Simulation summary

SevenNet-0 (machine-learned potential) gives Fe₃In₂Si₃ (P1̄, No. 2) a ΘD (elastic) of 304.5 K. PBEsol gives AgGaTe₄Zn₂ (Pm, No. 6) a ΘD (elastic) of 188.3 K.